First-principles data

Hf2Zr3Se7Te3 (P1), Sb substituting for Se (site 4 of 7), 1 in 14 by PET-OMat-S (machine-learned potential) (remark: doubtful: it includes the strain energy of another functional's geometry) => substitutional energy 2.3 eV
RbSTl (C2/m, monoclinic), neutral Tl-on-S antisite defect (TlS), 36-atom simulation cell by DFT (r2SCAN) => mean radial displacement of the defect's first coordination shell (positive outward) 0.082 Å, largest displacement of a host atom 0.834 Å
SnPb4Se5S (C2/m) by hybrid DFT (HSE06) (remark: doubtful: it includes the strain energy of another functional's geometry) => E_f -0.4 eV atom⁻¹
AlCoCuRu (F-43m, cubic), (110) surface, 6.1 Å thick film by DFT-PBEsol (remark: doubtful: the cell's symmetry or starting geometry may have kept it from a lower structure) => density of electronic states g(E) within roughly 0.2 eV on either side of the Fermi level 1.204 states/eV per atom, spin polarization near the Fermi level -39.20 %, largest local magnetic moment (spin contribution) 1.406 μB
Co4Ga3Ta (I4/mmm, tetragonal), (100) surface, 8.2 Å thick film by DFT (r2SCAN) => density of electronic states g(E) within roughly 0.2 eV on either side of the Fermi level 0.453 states/eV per atom, spin polarization near the Fermi level -12.47 %, largest local magnetic moment (spin contribution) 1.315 μB
MgS3TeZn3 (Pm, monoclinic) by BLYP (remark: doubtful: it includes the strain energy of another functional's geometry) => E_f -1.0 eV atom⁻¹
Pt5Cu6Zn (Immm), (001) surface, 11.4 Å film by PET-OMat-S (machine-learned potential) => surface energy σ 1.7 J/m2
AlMoRu (I4mm, tetragonal), (110) surface, 4.2 Å thick film by BEEF-vdW => electron work function 4.8 eV
Sc3S4 (Cmmm), Bi substituting for Sc (site 2 of 2), 1 in 12 by DFT-PBEsol => substitutional energy 5.2 eV
MgTe (Fm-3m, cubic) by DFT (r2SCAN) => hole effective mass (harmonic mean over directions) 0.336 m_0, Voigt–Reuss–Hill shear modulus 34.00 GPa, Hill-averaged Young's modulus 83.17 GPa, elastic constant C11 94.94 GPa, elastic constant C12 27.62 GPa, elastic constant C44 34.23 GPa
As3TaW (C2/m, monoclinic) by hybrid DFT (HSE06) => calculated band-gap energy 0.0 eV
CdMgSe2 (Cm, monoclinic), (010) surface, 8.5 Å thick film by DFT (LDA) (remark: doubtful: it includes the strain energy of another functional's geometry) => surface energy σ 0.5 J/m2
CaMg2Cu2 (I4/mmm) by hybrid DFT (HSE06) => density of electronic states g(E) within roughly 0.4 eV on either side of the Fermi level 0.386 states/eV per atom
YZrGe (I4/mmm) by DFT (r2SCAN) => unit-cell parameter a 4.153 Å, c-axis lattice parameter 15.96 Å, theoretical density 6.098 g/cm3, average nearest-neighbor distance ⟨dNN⟩ 2.971 Å, closest atom–atom distance 2.937 Å
MgNbCo2, (110) film, about 11 Å thick by hybrid DFT (HSE06) => density of electronic states g(E) within roughly 0.2 eV on either side of the Fermi level 0.412 states/eV per atom, spin polarization near the Fermi level -0.38 %, largest local magnetic moment (spin contribution) 1.663 μB
CsGeO6I (P312), neutral I interstitial, 27-atom cell by DFT (r2SCAN) => largest displacement of a host atom 0.916 Å